Formula	Space group	System	Functional	Result	experiment
MgAl4(10-11)	R-3m	10.1 Å slab	MEAM (force field)	surface formation energy 0.79 J/m²	-
NaI	Fm-3m	(110) surface, 11.3 Å film	HSE	valence band maximum below the vacuum level 6.30 eV	NaI (Fm-3m): ionisation energy 7.26 eV (photoelectric threshold)